Computed values

a-Si3N4 surface bearing 4.3 NH2 groups and 4.3 NH groups per nm², reaction N-H* + Ru(EtCp)2 → N-Ru(EtCp)* + EtCpH (Ru(EtCp)2 = bis(ethylcyclopentadienyl)ruthenium) at a full inhibitor layer of trichloro(propyl)silane (bound by Si(nPr)Cl3 + H* → SiC3H7Cl2* + HCl; 2.6 per nm²), 1.16 nm² supercell, gas pressure 10 Pa / transition-state theory on r2SCAN+rVV10 (remark: not checked against measurements; a higher saddle may lie on the way; its edge-sharing tetrahedra may be unusually reactive; one patch of a glass that a learned potential made; the slab has a lower form; with estimated vibrations) / common logarithm of the net per-site reaction rate in s⁻¹ at 150 °C, competition from other reactions ignored -41.0 / common logarithm of the net per-site reaction rate in s⁻¹ at 250 °C, competition from other reactions ignored -33.4 / common logarithm of the net per-site reaction rate in s⁻¹ at 350 °C, competition from other reactions ignored -28.3
amorphous SiO2 surface with an OH density of 4.1 nm⁻², reaction [C2H3O2]* + Ru(cymene)(chd) → [C2H3O2]Ru(cymene)* + chd (Ru(cymene)(chd) = (1,3-cyclohexadiene)(p-cymene)ruthenium) at a full inhibitor layer of acetic acid (bound by AcOH + OH* → C2H3O2* + H2O; 3.4 per nm²), 1.45 nm² supercell, gas pressure 10 Pa / transition-state theory on r2SCAN+rVV10 (remark: not checked against measurements; from a constrained structure, not a true saddle; one patch of a glass that a learned potential made; the products lie above the transition state; the slab has a lower form; with estimated vibrations) / common logarithm of the net per-site reaction rate in s⁻¹ at 150 °C, competition from other reactions ignored -33.5 / common logarithm of the net per-site reaction rate in s⁻¹ at 250 °C, competition from other reactions ignored -27.1 / common logarithm of the net per-site reaction rate in s⁻¹ at 350 °C, competition from other reactions ignored -22.8
pristine W(110), reaction HfCp(NMe2)3 → Hf(C5H5)(NMe2)2* + NMe2* (HfCp(NMe2)3 = (cyclopentadienyl)tris(dimethylamido)hafnium) at a full inhibitor layer of pyrrole (bound by pyrrole → C4H4N* + ½ H2; 4.7 per nm²), 1.48 nm² supercell, gas pressure 10 Pa / transition-state theory on optB88-vdW//r2SCAN+rVV10 (remark: not checked against measurements; a structure isn't fully relaxed; from a constrained structure, not a true saddle; the final products' energy is unknown; with estimated vibrations) / common logarithm of the net per-site reaction rate in s⁻¹ at 150 °C, competition from other reactions ignored -54.6 / common logarithm of the net per-site reaction rate in s⁻¹ at 250 °C, competition from other reactions ignored -45.5 / common logarithm of the net per-site reaction rate in s⁻¹ at 350 °C, competition from other reactions ignored -39.3
Cu2O(100) model of the Cu native oxide, with 5.6 bridging OH sites per nm², reaction [C4H9O3P]H* + MoCl5 → [C4H9O3P]MoCl4* + HCl at a full inhibitor layer of butylphosphonic acid (bound by BuPO3H2 + OH* → PC4H10O3* + H2O; 5.6 per nm²), less one molecule per cell,, 1.43 nm² supercell, gas pressure 10 Pa / transition-state theory on optB88-vdW//r2SCAN+rVV10 (remark: not checked against measurements; from a constrained structure, not a true saddle; its electronic state is in doubt; the adsorbed precursor is ionized, so this holds only at about one per cell; the reference layer relaxed to a lower form; the true top may be higher; with estimated vibrations) / common logarithm of the net per-site reaction rate in s⁻¹ at 250 °C, competition from other reactions ignored -9.9 / common logarithm of the net per-site reaction rate in s⁻¹ at 400 °C, competition from other reactions ignored -7.9 / common logarithm of the net per-site reaction rate in s⁻¹ at 550 °C, competition from other reactions ignored -6.6
pristine Mo(110), reaction [O]* + MoCl5 → Cl* + [O]MoCl4 at a full inhibitor layer of butanoic acid (bound by nPrCOOH → C4H7O* + O* + ½ H2; 3.9 per nm²), 1.54 nm² supercell, gas pressure 10 Pa / transition-state theory on r2SCAN+rVV10 (remark: not checked against measurements; the adsorbed precursor is ionized, so this holds only at about one per cell; with estimated vibrations) / common logarithm of the net per-site reaction rate in s⁻¹ at 250 °C, competition from other reactions ignored 2.6 / common logarithm of the net per-site reaction rate in s⁻¹ at 400 °C, competition from other reactions ignored 2.6 / common logarithm of the net per-site reaction rate in s⁻¹ at 550 °C, competition from other reactions ignored 2.2
amorphous HfO2 with 6.7 OH per nm², reaction [C6H5S]* + Hf(NMe2)4 → NMe2* + [C6H5S]Hf(NMe2)3 (Hf(NMe2)4 = tetrakis(dimethylamido)hafnium) at a full inhibitor layer of benzenethiol (bound by PhSH + OH* → C6H5S* + H2O; 4.2 per nm²), 1.19 nm² cell, gas at 10 Pa / transition-state theory on r2SCAN+rVV10 (remark: not checked against measurements; from a constrained structure, not a true saddle; one patch of a glass that a learned potential made; with estimated vibrations) / common logarithm of the net per-site reaction rate in s⁻¹ at 150 °C, competition from other reactions ignored -28.2 / common logarithm of the net per-site reaction rate in s⁻¹ at 250 °C, competition from other reactions ignored -24.3 / common logarithm of the net per-site reaction rate in s⁻¹ at 350 °C, competition from other reactions ignored -21.6
amorphous WO3 surface bearing 4.1 OH groups per square nanometer, a model of the native oxide on W metal, reaction O-H* + MoF6 → O-MoF5* + HF, 1.46 nm² supercell, gas pressure 10 Pa / transition-state theory on rev-vdW-DF2//r2SCAN+rVV10 (remark: this method missed its lab check on sticking probabilities; an upper limit; one patch of a glass that a learned potential made; with estimated vibrations) / common logarithm of the net per-site reaction rate in s⁻¹ at 150 °C, competition from other reactions ignored -7.2 / common logarithm of the net per-site reaction rate in s⁻¹ at 250 °C, competition from other reactions ignored -5.9 / common logarithm of the net per-site reaction rate in s⁻¹ at 350 °C, competition from other reactions ignored -5.0 / common logarithm of the net per-site reaction rate in s⁻¹ at 450 °C, competition from other reactions ignored -4.4
amorphous Al2O3 surface with an OH density of 7.2 nm⁻², reaction O-H* + MoCl5 → O-MoCl4* + HCl at a full inhibitor layer of methanesulfonic acid (bound by MeSO3H + OH* → CH3SO3* + H2O; 3.6 per nm²), less one molecule per cell,, 1.11 nm² supercell, gas pressure 10 Pa / transition-state theory on r2SCAN+rVV10 (remark: not checked against measurements; one patch of a glass that a learned potential made; the slab has a lower form; with estimated vibrations) / common logarithm of the net per-site reaction rate in s⁻¹ at 250 °C, competition from other reactions ignored 2.1 / common logarithm of the net per-site reaction rate in s⁻¹ at 400 °C, competition from other reactions ignored 1.6 / common logarithm of the net per-site reaction rate in s⁻¹ at 550 °C, competition from other reactions ignored 1.2
bare TiN(100), reaction [CH3O]* + Mo(PhEt)2 → [CH3O]Mo(PhEt)* + PhEt (Mo(PhEt)2 = bis(ethylbenzene)molybdenum) at a full inhibitor layer of trimethoxy(propyl)silane (bound by Si(nPr)(OMe)3 → SiC5H13O2* + CH3O*; 1.7 per nm²), 1.78 nm² cell, gas at 10 Pa / transition-state theory on rev-vdW-DF2//r2SCAN+rVV10 (remark: not checked against measurements; no saddle was found; the products lie above the transition state; with estimated vibrations) / common logarithm of the net per-site reaction rate in s⁻¹ at 150 °C, competition from other reactions ignored -18.5 / common logarithm of the net per-site reaction rate in s⁻¹ at 250 °C, competition from other reactions ignored -15.3 / common logarithm of the net per-site reaction rate in s⁻¹ at 350 °C, competition from other reactions ignored -13.0
disordered RuO2 layer on Ru(0001), with 3.8 OH per nm² (a model of ruthenium's native oxide), reaction O-H* + Ru(EtCp)2 → O-Ru(EtCp)* + EtCpH (Ru(EtCp)2 = bis(ethylcyclopentadienyl)ruthenium) at a full inhibitor layer of (dimethylamino)trimethylsilane (bound by SiMe3(NMe2) + H* → SiC3H9* + C2H7N; 2.5 per nm²), 1.57 nm² cell, gas at 10 Pa / transition-state theory on optB88-vdW//r2SCAN+rVV10 (remark: not checked against measurements; a lower path may exist; a surface atom is drawn up, over an unknown barrier; an unconfirmed saddle; its electronic state is in doubt; one patch of a glass that a learned potential made; with estimated vibrations) / common logarithm of the net per-site reaction rate in s⁻¹ at 150 °C, competition from other reactions ignored -28.6 / common logarithm of the net per-site reaction rate in s⁻¹ at 250 °C, competition from other reactions ignored -23.5 / common logarithm of the net per-site reaction rate in s⁻¹ at 350 °C, competition from other reactions ignored -20.0
pristine Ru(0001), reaction HfCl4 → HfCl3* + Cl* at a full inhibitor layer of methanethiol (bound by MeSH → CH3S* + ½ H2; 6.3 per nm²), 1.57 nm² supercell, gas pressure 10 Pa / transition-state theory on optB88-vdW//r2SCAN+rVV10 (remark: not checked against measurements; an unconfirmed saddle; the product can fall back, so it assumes a further step that takes 1 s; with estimated vibrations) / common logarithm of the net per-site reaction rate in s⁻¹ at 150 °C, competition from other reactions ignored -7.5 / common logarithm of the net per-site reaction rate in s⁻¹ at 250 °C, competition from other reactions ignored -8.6 / common logarithm of the net per-site reaction rate in s⁻¹ at 350 °C, competition from other reactions ignored -9.3
pristine Cu(111), reaction Hf(NEtMe)4 → Hf(NEtMe)3* + NEtMe* (Hf(NEtMe)4 = tetrakis(ethylmethylamido)hafnium) at a full inhibitor layer of 3-hexyne (bound by hexyne → C6H9* + ½ H2; 2.7 per nm²), less one molecule per cell,, 1.48 nm² supercell, gas pressure 10 Pa / transition-state theory on r2SCAN+rVV10 (remark: not checked against measurements; the inhibitors move aside, over an unknown barrier; the product can fall back, so it assumes a further step that takes 1 s; with estimated vibrations) / common logarithm of the net per-site reaction rate in s⁻¹ at 150 °C, competition from other reactions ignored -21.6 / common logarithm of the net per-site reaction rate in s⁻¹ at 250 °C, competition from other reactions ignored -20.7 / common logarithm of the net per-site reaction rate in s⁻¹ at 350 °C, competition from other reactions ignored -20.0
amorphous Ta2O5 surface with an OH density of 4.7 nm⁻², reaction O-H* + Hf(NMe2)4 → O-Hf(NMe2)3* + HNMe2 (Hf(NMe2)4 = tetrakis(dimethylamido)hafnium) at a full inhibitor layer of (dimethylamino)trimethylsilane (bound by SiMe3(NMe2) + H* → SiC3H9* + C2H7N; 3.9 per nm²), 1.27 nm² supercell, gas pressure 10 Pa / transition-state theory on optB88-vdW//r2SCAN+rVV10 (remark: not checked against measurements; from a constrained structure, not a true saddle; one patch of a glass that a learned potential made; the final products' energy is unknown; the slab has a lower form; with estimated vibrations) / common logarithm of the net per-site reaction rate in s⁻¹ at 150 °C, competition from other reactions ignored -64.1 / common logarithm of the net per-site reaction rate in s⁻¹ at 250 °C, competition from other reactions ignored -53.1 / common logarithm of the net per-site reaction rate in s⁻¹ at 350 °C, competition from other reactions ignored -45.7
bare Si(100) in the p(2×2) buckled-dimer reconstruction, reaction PH2(tBu) → PH(tBu)* + H* (PH2(tBu) = (tert-butyl)phosphine), 1.18 nm² supercell, gas pressure 10 Pa / transition-state theory on r2SCAN+rVV10 (remark: this method missed its lab check on sticking probabilities; a by-product's leaving isn't counted; a lower path may exist; the product can fall back, so it assumes a further step that takes 1 s) / common logarithm of the net per-site reaction rate in s⁻¹ at 150 °C, competition from other reactions ignored 4.4 / common logarithm of the net per-site reaction rate in s⁻¹ at 250 °C, competition from other reactions ignored 4.4 / common logarithm of the net per-site reaction rate in s⁻¹ at 350 °C, competition from other reactions ignored 4.2 / common logarithm of the net per-site reaction rate in s⁻¹ at 450 °C, competition from other reactions ignored 2.8